Simulation summary

DFT (r2SCAN) run on Pr2ZnNiO6 [P21/c] finished: energy of formation = -2.5 eV per atom
hybrid DFT (HSE06) run on LaSc2RhTe6 [Cmc21] finished: calculated band gap = 1.2 eV
DFT (r2SCAN) run on NaBaBr3 [Cmcm], (010) facet finished: surface energy = 0.3 J/m²
DFT (r2SCAN) run on YSiHBrF3 [P2/m] finished: electronic permittivity by r2SCAN = 2.81
DFT (r2SCAN) run on Na2LiTaNb2O6 [R3m] finished: calculated band gap = 1.6 eV
r²SCAN, of the electrons alone, at long wavelengths run on B2S3 [Cc] finished: birefringence = 0.073, refractive index = 2.583
r²SCAN's bands with HSE06's correction to the gap (with spin-orbit coupling) run on CdSb2O4 [P42/mbc], temperature: 900, carriers: holes, doping: 19 finished: calculated band gap with spin-orbit coupling = 3.71 eV
hybrid DFT (HSE06) run on GdLuO3 [R-3] finished: calculated least direct gap = 5.84 eV, calculated band gap with spin-orbit coupling = 5.59 eV, density = 8.71 g/cm³, energy above competing phases = 54 meV/atom